DFT results

Ti₃Ni₄Si₄ [Immm] | DFT (r2SCAN) | cell volume per atom: 13 Å3/atom
RaSrSe₂ [R-3m] | r2SCAN+rVV10 | cell volume per atom: 35 Å3/atom